the transfer of BiF5 from the crystal to the gas phase (chain structure, space group I4/m, 1 formula unit per primitive cell) was studied in rev-vdW-DF2 (remark: this method missed its lab check on differences between like compounds; the crystal's bond lengths may be wrong, to judge by measurements), where its change in zero-point energy on sublimation equals -2.8 kJ/mol.